- LaNiPoO6 in C2, No. 5: r²SCAN+U m*_h (3° off [10−1]) 3.1 m0, m*_h (4° off [101]) 5.0 m0, effective hole mass parallel to b 5.9 m0
- KLi2As in Pmmn, No. 59: GW (G₀W₀@r²SCAN) calculated E_g 1.91 eV
- TbErGeBr2 in P3m1, No. 156: r²SCAN+rVV10 shifted to the HSE06 gap refractive index for 589 nm light polarised normal to the c axis 2.40, index of refraction along c at a wavelength of 589 nm 3.11
- Ba6P2I3Br in C2/m, No. 12: r²SCAN+rVV10 ħω_p 2.85 eV, Fermi-surface rms average of v_F 5.48 ×10⁵ m/s, resistivity–mean free path product (ρλ) 34.2 ×10⁻¹⁶ Ω m², lowest Drude plasma frequency 2.60 eV, ħω_p (max) 3.00 eV, ρ_0λ along the best axis 31.3 ×10⁻¹⁶ Ω m²
- RbFe(HPO3)2 in P63mc, No. 186: r²SCAN+U net spin moment 0.00 Bohr magnetons per atom
- Ba3Sr2CaO6 in C2/m, No. 12: r2SCAN shear modulus G 46.9 GPa, elastic modulus 119 GPa, transverse contraction ratio 0.27, calculated density 5.40 g/cc, bulk modulus (K) 84.7 GPa, universal anisotropic index 0.04
- BaSrAg in I4mm, No. 107: r2SCAN ε_1 at 633 nm -8.0, imaginary part of the relative permittivity at 633 nm 9.1
- AgZn4In in F-43m, No. 216: r2SCAN average volume of silver atoms by Bader partitioning 19.4 Å3, average volume of zinc atoms by Bader partitioning 14.7 Å3, average volume of indium atoms by Bader partitioning 20.3 Å3
- AgSn2Sb in R-3m, No. 166: r²SCAN+rVV10 reflectance at 450 nm 82 %, reflectance at 550 nm 81 %, reflectance at 633 nm 79 %, reflectance at 650 nm 79 %
- Cu3CrS4 in P-43m, No. 215: r2SCAN bulk modulus K 45 GPa
- Gd2W2O9 in P-1, No. 2: r2SCAN m_h* (16° from b) 2.5 m0, effective mass of holes at 16° to the bc-plane normal 8.4 m0
- Ba2YAlS5 in Cmc21: r²SCAN+rVV10 CBM effective mass 0.50 m0